Crystal  Symmetry  Method  Electron effective mass m* [m_0]
Tl3PuS3  P21/m, monoclinic  r2SCAN+rVV10  0.35
sodium manganese silicate (Na2MnSiO4)  Pc, monoclinic  r2SCAN+U  0.46